Q: What does r2SCAN meta-GGA give for orthorhombic MgRhSi in Pnma?
A: The magnetic moment is 0.00 μB/atom.

Q: What does r2SCAN meta-GGA give for tetragonal SmTh2SnC in P4/mmm?
A: The cell volume per atom is 25.9 Å3/atom.

Task: estimate the r2SCAN meta-GGA result for orthorhombic SrZn2P2 in Pnma.
Answer: theoretical density 4.66 g/cm³ and cohesive energy per atom 3.12 eV atom⁻¹

Q: What does r2SCAN+rVV10 give for monoclinic TlDyP2Se6 in P21?
A: The theoretical density is 5.81 g/cm³ and the decomposition energy (negative if stable) is -44 meV per atom.